Calculated properties

- MgBe<sub>2</sub>N<sub>2</sub> (No. 164), (10-11) face, 11.4 Å thin film: HISS E<sub>vac</sub> − E<sub>CBM</sub> 0.86 eV
- TiNi6Al (P4/mmm): DFT-HSE06 average DOS within approximately ±0.4 eV of the Fermi level 0.500 states/eV per atom
- Y<sub>2</sub>Cu<sub>2</sub>GeSn (No. 156), neutral Va<sub>Sn</sub> defect, 24 atoms per supercell: DFT-r2SCAN average DOS within approximately ±0.4 eV of the Fermi level 0.349 states/eV per atom
- MgAgSe<sub>2</sub>O<sub>6</sub> (No. 12), I<sub>Se</sub> defect, on 1 of 6 sublattice sites: r²SCAN+D3(BJ) ΔE<sub>sub</sub> 1.37 eV